Calculated properties

r²SCAN+rVV10//rev-vdW-DF2 run on elementary step CH3CCH* + * → CH3CC* + H* on Ir(111) (remark: the same calculation in rev-vdW-DF2 missed its lab check) finished: activation energy from the adsorbed reactant = 1.25 eV, transition-state energy referenced to the vapor-phase reactant = -2.14 eV
HSE06 on r²SCAN geometries run on non-crystalline In–Ga–Zn oxide with [In]:[Ga]:[Zn] = 1:3:6, Zn atom (neighbours O at 1.91, 1.91 and 2.06 Å; nearest metal Ga at 2.88 Å; 1.98 Å from the defect) at an O vacancy (charge +1; the missing O was bonded to 1 In, 1 Ga and 2 Zn; nearest metals Ga at 1.9 Å, Zn at 2.0 Å, Zn at 2.3 Å, In at 2.8 Å and Ga at 3.5 Å) (remark: not checked against measurements; a learned potential made the glass; the isotropic part lacks core polarization; this form is never the stable one in HSE06) finished: a_iso(⁶⁷Zn) = 155 MHz, principal value of A(⁶⁷Zn) with the smallest magnitude = 146 MHz, ⁶⁷Zn hyperfine coupling Ayy (intermediate-magnitude principal value) = 149 MHz, largest-magnitude ⁶⁷Zn A-tensor principal component = 170 MHz
rev-vdW-DF2 run on surface-bound SiHCl3 on (10-11)-oriented hexagonal MoSi2 with silicon termination (remark: this method missed its lab check) finished: energy of adsorption (negative = exothermic) = -0.41 eV, E_form (ref. HCl(g), SiH4(g), H2(g)) = -2.83 eV
HSE06 hybrid DFT run on Zn2CaGe2 in No. 139, after r2SCAN structural relaxation finished: average carrier speed at the Fermi level = 8.37 ×10⁵ m/s
r²SCAN+rVV10 run on β-Si3N4(0001) surface with OH and NH densities of 6.0 and 6.0 nm⁻², respectively, reaction N-H* + Ru(EtCp)(NC4H4) → N-Ru(EtCp)* + pyrrole (Ru(EtCp)(NC4H4) = (ethylcyclopentadienyl)(pyrrolyl)ruthenium), in-plane cell area 1.50 nm² (remark: not checked against measurements; other bonds change too; the slab has a lower form) finished: ΔE_rxn (separated reactants → adsorbed products) = 0.32 eV, E(separated products) − E(separated reactants) = 1.10 eV, byproduct desorption energy, E_des = 0.78 eV
RPBE//r²SCAN+rVV10 run on Cl-terminated Ge(111) with one Cl per top-layer Ge atom, etch step (*Ge)3GeCl + Cl2(g) → (*Ge)2GeCl2 + *GeCl (Cl2 breaking the Ge-Ge back bond), 1.25 nm² slab cell (remark: not checked against measurements; a ligand bridges two atoms, which the equation doesn't show; other bonds change too) finished: reaction energy from the separated reactants to the product = 1.95 eV
PBE0-D3(BJ) run on gas-phase reaction Hf(NMe2)3(OEt) → Hf(NMe2)3 + OEt finished: Hf-O bond length to the leaving ligand in the reactant = 1.931 Å, total Wiberg-Mayer bond order to the leaving ligand = 0.96, relaxed force constant (1/compliance constant) of the scissile bond = 353 N/m, q_Bader(leaving ligand) in the reactant = -0.68 e, electronic dissociation energy to unrelaxed fragments = 517 kJ mol⁻¹
PBE0-D3(BJ)/SMD//B3LYP-D4 run on aqueous oxidation of the Si-H bond of Si(OSiH3)3-H (a cluster model of silicon's native oxide) by H2O2 with HF, nonconcerted oxidation, 3 additional explicit H₂O, 1 M preformed etchant complex (remark: this method missed its lab check; in ωB97M-V/SMD it lies below a neighboring minimum, so is no barrier from that side) finished: first transition-state free energy with respect to infinitely separated reactants (silicon–oxygen bond formation and hydrogen transfer, 25 °C) = 75.5 kJ mol⁻¹
binary-encounter-Bethe (BEB) theory on Hartree-Fock orbitals with an ωB97M-V threshold run on gaseous TiCl(NH3), name: amminechlorotitanium (remark: not checked against measurements; Hartree-Fock's electronic state may differ from DFT's; a ground state's spin is unsure) finished: ⟨σ_ion v⟩ for Maxwellian electrons at kT_e = 2 eV = 1.6e-15 m³/s, ⟨σ_ion v⟩ for Maxwellian electrons at kT_e = 3 eV = 6.8e-15 m³/s, ⟨σ_ion v⟩ for Maxwellian electrons at kT_e = 5 eV = 2.7e-14 m³/s, ⟨σ_ion v⟩ for Maxwellian electrons at kT_e = 10 eV = 1e-13 m³/s
DD-RSH-CAM run on 2H-WSe2 in No. 194, Re_W defect (remark: a charge may not be stable) finished: lowest value of q among the stable charge states = -1 e
r²SCAN ΔSCF on r²SCAN+rVV10 geometries run on amorphous SiO2 with 4.1 OH per nm², Cl atom (bonded to In; one of 2 alike) of intact adsorbed InCl3, coverage 0.69 per nm² (remark: its lab check passed, but had no case like this; one small patch, and a learned potential made the glass; the surface is metastable, as it has a lower form) finished: Cl 2p3/2 binding energy (referenced to the vacuum level of the adsorbate-free surface, calibrated to one measured line) = 204.67 eV
r²SCAN-D4//PBE0-D3(BJ) run on gas-phase reaction SnH3Me → SnH2Me + H finished: reaction enthalpy for bond cleavage at 298 K = 307.6 kJ mol⁻¹
PBEsol on r²SCAN geometries run on TiRu in No. 221, Cu diffusing by the vacancy mechanism, substituting for Ti, as a complex with a vacant Ti site (remark: not checked against measurements; an upper bound; activation energies built on it missed their lab check) finished: 3D migration barrier = 2.68 eV, highest saddle-point energy for solute jumps, relative to the most stable solute–vacancy pair = 2.13 eV
scalar-relativistic CCSD(T) run on isolated neutral Mg–Bi atom pair, state: lowest found, energy reference: free atoms (remark: not checked against measurements) finished: two-body interaction energy at 0.8 Å separation = 326.7 eV, two-body interaction energy at 0.9 Å separation = 207.3 eV
transition-state theory on PBE0-D3(BJ) run on gas-phase reaction BMe2(StBu) → BMe2(SH) + Me2C=CH2 (remark: not checked against measurements) finished: log10(k∞/s⁻¹) at 200 °C = -10.8, log10(k∞/s⁻¹) at 300 °C = -6.4, log10(k∞/s⁻¹) at 400 °C = -3.3
DFT (PBEsol) run on interstitial H at the metastable form of the coincidence interface of Al-terminated θ-CuAl2(001) with Ta-terminated WC-type TaN(0001), solute coverage 1 atom per 1.08 nm², 3:15 coincidence cell, 15° rotation, TaN strained 0.1% and -3.7% (remark: the same calculation in r2SCAN missed its lab check; an idealized interface, with no sites tried inside the TaN; the clean interface may be only metastable; the fracture surfaces are metastable; the conductor would break within itself first) finished: ΔW_sep per solute atom (Rice-Wang), solute on the TaN fracture surface, negative for embrittlement = -1.23 eV
r²SCAN+rVV10//rev-vdW-DF2 run on solid CCl3F3Si (SMILES FC(F)(F)[Si](Cl)(Cl)Cl), molecular solid, C2/m, 2 f.u. per primitive cell (remark: the same calculation in rev-vdW-DF2 missed its lab check on differences between like compounds; melting and decomposition are ignored) finished: log₁₀(P_sat/Pa) at -125 °C = -3.2, log₁₀(P_sat/Pa) at -75 °C = 1.2, log₁₀(P_sat/Pa) at -25 °C = 3.7, log₁₀(P_sat/Pa) at 25 °C = 5.4, temperature at which the vapour pressure of the solid reaches 1 Torr = 214 K
r2SCAN meta-GGA run on amorphous In-Ga-Zn oxide (In:Ga:Zn = 1:1:4), In atom (bonded to 6 O; to 5 O without the defect; 2.63 Å from the defect) at an O vacancy holding two H (charge +2; as one H on metal and a hydroxyl; the missing O was bonded to 2 Ga and 1 Zn; nearest metals Ga at 1.8 Å, Zn at 1.9 Å, Ga at 2.0 Å, Ga at 3.2 Å and Ga at 3.4 Å) (remark: not checked against measurements; a learned potential made the glass; without the cell's charged background, about 0.2 eV higher per unit of positive charge; with the core hole its sign may differ) finished: In 1s XPS binding energy shift (initial-state approximation) referenced to the mean of all In sites in the defect-free film = -0.28 eV, initial-state contribution to the In 1s binding energy shift, referenced to the same atom with no defect present = 0.07 eV
RPBE on r²SCAN geometries run on Au on Ta's site in amorphous Ta50C25N25, mean over sites (remark: not checked against measurements; a learned potential made the glass) finished: substitutional formation energy referenced to bulk Au and bulk Ta = 2.54 eV
DFT-LDA run on zinc blende AlN doped with 4.17% Er on the cation sites, no applied stress, one SQS realization with cell contents Al46Er2N48 (remark: not checked against measurements) finished: a-axis length = 4.375 Å
r²SCAN+rVV10 run on clean Ru(10-10) surface after uptake of 2.2 O atoms/nm², reaction H2O(g) → O(surface) + H2(g), 0.92 nm² slab cell (remark: this method missed its lab check; r2SCAN+rVV10's magnetism here may be an artefact) finished: mean reaction energy between zero coverage and this coverage = -0.44 eV
r²SCAN+rVV10 run on monoclinic (P21/c) HfO2, clamped to the polar phase's (101) plane at +2% biaxial strain, in its own lowest orientation finished: monoclinic cell angle = 94.7 degrees, V per cation = 32.39 Å^3, mean in-plane stress (tensile positive) = -12.0 GPa
CCSD(T)//PBE0-D3(BJ) run on the gas-phase reaction Ru2O2F8 → 2 RuOF4 (remark: not checked against measurements) finished: ΔH_298 of dissociation = 26.0 kJ mol⁻¹
ωB97X-D3(BJ) run on gaseous SiCl2(NH3), name: amminedichlorosilicon finished: zero-point energy = 1.165 eV, min. harmonic vib. freq. = 149 cm⁻¹, maximum harmonic wavenumber ν̃_max = 3604 cm⁻¹